Simulation summary

Na3Mo2Br9 (space group Cm) | r2SCAN+U | highest magnetic moment on any atom: 2.31 μB | net magnetization: 0.00 T | E(lowest non-FM order) − E(FM): -37 meV per magnetic atom
cobalt phosphosulfide (space group P2₁/c) | r2SCAN meta-GGA | volume: 13.2 Å³/atom